Simulation summary

1. otherwise unpassivated InAs(110) surface, reaction H* → H(g) (desorption of a radical) at a surface In atom, with a bare neighbouring As atom, 1.57 nm² surface cell: r2SCAN+rVV10 d(In–H) before cleavage 1.73 Å